Calculated properties

Formula & Case & Method & Remark & Oxygen K-edge photoabsorption cross section at peak 1 of 3 [Mb] & O K-edge absorption cross section at the 2nd of 3 peaks [Mb] & σ$_{peak}$ (O K-edge XAS, peak 3 of 3) [Mb] \\
\hline
amorphous InGaZnO4 & O atom (neighbours Ga at 1.81 Å (which has 4 O), In at 2.06 Å (6 O), In at 2.10 Å (5 O)), defect-free, quenched sample 8, 1 eV broadening, energy scale calibrated to ZnO's measured peak & r2SCAN with a full core hole & not checked against measurements; a learned potential made the glass & 0.80 & 0.86 & 0.77 \\